DFT results

Cs2InGaSe4 (C2) | r²SCAN | net magnetization 0.0 Bohr magnetons per atom